First-principles data

Crystal & Symmetry & Case & Functional & Remark & WF [eV] \\
\hline
Rh$_8$Ir & #139 & (001)-oriented surface, 7.6 Å film & mTASK & - & 4.57 \\
Co$_2$Ir$_3$W & - & thin film exposing the (110) face, about 8 Å thick (on the ordered crystal's own axes), with Ru for the outermost Co & HSE & doubtful & 4.72 \\
YTaAl & P4/nmm & (100) surface, 6.1 Å film & HSE12 & - & 3.34 \\
ZnZr$_2$Si & #38 & (010)-oriented surface, 7.6 Å film & GGA-PBEsol & - & 3.85 \\
AuScY$_2$ & #44 & (100)-oriented surface, 10.7 Å film & GGA-PBEsol & - & 3.23 \\
alpha-HfSb$_2$ & - & (010)-oriented surface, 11.2 Å film & rev-vdW-DF2 & - & 4.91 \\
rock-salt NpTe & - & (110)-oriented surface, 8.6 Å film & r2SCAN+SOC & - & 3.22 \\
MoMg$_3$N$_3$ & #63 & (001)-oriented surface, 11.1 Å film & GGA-PBEsol & - & 3.44 \\
PbYb & #123 & (101)-oriented surface, 5.5 Å film & HSE & doubtful & 3.42 \\
Cu$_3$NiPt & #44 & (110)-oriented surface, 6.3 Å film & AM05 & - & 5.05 \\
MgPd2Cu & Fm-3m & (110) surface, 10.7 Å film & r2SCAN+SOC & - & 4.29 \\
MnMoSc$_2$ & #99 & (110)-oriented surface, 4.3 Å film & GGA-PBEsol & - & 3.77 \\
CoAg3Cu2 & C2/m & (100) surface, 8.2 Å film & r²SCAN & - & 4.34 \\
Fe$_3$Cr$_3$GeAs$_2$ & #189 & (10$\bar{1}$0)-oriented surface, 10.2 Å film & r²SCAN & doubtful & 4.17 \\
BiSnAu$_2$ & - & thin film exposing the (001) face, about 8 Å thick ({10-10} on the underlying hexagonal axes) & r²SCAN & - & 4.35 \\
SnInPt$_2$Ba & #11 & (010)-oriented surface, 7.0 Å film & WC & - & 3.12 \\